{"formula": "amorphous In-Ga-Zn oxide (In:Ga:Zn = 5:1:3)", "case": "O atom (bonded to 2 In and 1 Zn; to 3 In and 1 Zn without the defect; 3.50 Å from the defect) at interstitial H (charge -1; as H on metal; nearest metals Zn at 1.7 Å, In at 1.7 Å, Zn at 2.5 Å, In at 3.1 Å and In at 3.3 Å)", "xc": "HSE06 on r2SCAN geometries", "remark": "such values missed their lab check; a learned potential made the glass; usually not the lowest form at this charge", "quadrupole coupling C_Q of ¹⁷O [MHz]": 4.59}
{"formula": "a-InGaZnO (In:Ga:Zn = 5:1:6)", "case": "O atom (bonded to 1 In and 3 Zn; 2.84 Å from the defect) at an O vacancy (charge 0; the missing O was bonded to 1 In and 3 Zn; nearest metals In at 1.5 Å, Zn at 1.8 Å, Zn at 1.9 Å, Zn at 2.6 Å and Zn at 3.0 Å)", "xc": "LAK on r2SCAN geometries", "remark": "such values missed their lab check; a learned potential made the glass", "quadrupole coupling C_Q of ¹⁷O [MHz]": 1.09}